Calculated properties

r2SCAN meta-GGA run on amorphous InGaZnO4 of low density (5.53 g/cm³), O atom (bonded to 1 In, 1 Ga and 1 Zn at 1.87 to 2.09 Å), defect-free, quenched sample 1 (remark: such values missed their lab check; a learned potential made the glass) finished: ¹⁷O quadrupole coupling constant (C_Q) = 3.94 MHz, EFG tensor asymmetry = 0.58